DFT results

compound  system  method  remark  result
Si(100)-(2×1), with one F on each dimer atom  one impact of a neutral 35 eV Ar atom, incident along the normal, on a line that passes 1.31 Å from Si 2.5 Å below the top and 0.63 Å from Si 3.9 Å below the top, slab at 0 K, depths below the host's highest atom, negative above it  r²SCAN molecular dynamics  one trajectory, not a mean  instantaneous projectile kinetic energy (t = 570.8 fs) 0.04 eV
clean monoclinic HfO$_2$(-111) surface  one impact of a neutral 50 eV Ar atom, incident along the normal, aimed at a point 0.1 Å from the highest Hf atom, on a line that passes 1.69 Å from O at the top and 0.10 Å from Hf 0.9 Å below the top, slab at 0 K, depths below the host's highest atom, negative above it  r²SCAN molecular dynamics  the pseudopotentials make the closest collision's repulsion too high; one trajectory, not a mean  instantaneous projectile kinetic energy (t = 0.8 fs) 50.02 eV; instantaneous projectile kinetic energy (t = 5 fs) 50.04 eV; instantaneous projectile kinetic energy (t = 9.2 fs) 49.95 eV; instantaneous projectile kinetic energy (t = 13.4 fs) 49.00 eV; instantaneous projectile kinetic energy (t = 17.7 fs) 41.08 eV; instantaneous projectile kinetic energy (t = 22.8 fs) 2.25 eV
graphite(0001)  one impact of a neutral 14 eV Ar atom, incident at 60° from the normal, on a line that passes 1.80 Å from C at the top and 0.95 Å from C at the top, slab at 0 K, depths below the host's highest atom, negative above it  r²SCAN molecular dynamics  one trajectory, not a mean  instantaneous projectile kinetic energy (t = 49.2 fs) 9.98 eV; instantaneous projectile kinetic energy (t = 51.1 fs) 9.75 eV; instantaneous projectile kinetic energy (t = 70.2 fs) 9.59 eV; instantaneous projectile kinetic energy (t = 89.4 fs) 9.60 eV; instantaneous projectile kinetic energy (t = 108.4 fs) 9.65 eV; instantaneous projectile kinetic energy (t = 127.5 fs) 9.64 eV
uncovered W(100) substrate  one impact of a neutral 15 eV He atom, projectile launched perpendicular to the surface, aimed to miss top-layer tungsten by 0.81 Å and tungsten 1.5 Å deep by 1.67 Å, 0 K substrate, depths taken from the highest host atom, negative above it  r²SCAN molecular dynamics  one trajectory, not a mean  instantaneous projectile kinetic energy (t = 14.1 fs) 11.73 eV; instantaneous projectile kinetic energy (t = 16.8 fs) 11.78 eV; instantaneous projectile kinetic energy (t = 22.5 fs) 8.41 eV; instantaneous projectile kinetic energy (t = 28.5 fs) 13.15 eV; instantaneous projectile kinetic energy (t = 31.1 fs) 13.71 eV; instantaneous projectile kinetic energy (t = 36.1 fs) 14.07 eV
a-SiO$_2$ (free OH areal density 1.4 nm⁻²)  one impact of a neutral 5 eV H atom, incident along the normal, aimed at a point 0.1 Å from the highest Si atom, on a line that passes 1.28 Å from O at the top and 1.96 Å from H 0.1 Å above the top, slab at 0 K, depths below the host's highest atom, negative above it  r²SCAN molecular dynamics  one trajectory, not a mean; a learned potential made the glass  instantaneous projectile kinetic energy (t = 13 fs) 4.04 eV; instantaneous projectile kinetic energy (t = 15.2 fs) 4.38 eV; instantaneous projectile kinetic energy (t = 17.3 fs) 4.43 eV
uncovered Pt(111) substrate  one impact of a neutral 14.3 eV Xe atom, incidence angle 45° from the surface normal, impact parameters 1.72 and 1.99 Å to two top-layer Pt atoms, slab at 0 K, depth measured from the topmost host atom, positive inward  r²SCAN molecular dynamics  one trajectory, not a mean  instantaneous projectile kinetic energy (t = 1.3 fs) 14.36 eV; instantaneous projectile kinetic energy (t = 16.5 fs) 14.40 eV; instantaneous projectile kinetic energy (t = 30.6 fs) 14.40 eV; instantaneous projectile kinetic energy (t = 44.8 fs) 14.30 eV; instantaneous projectile kinetic energy (t = 59 fs) 13.76 eV; instantaneous projectile kinetic energy (t = 73.9 fs) 11.16 eV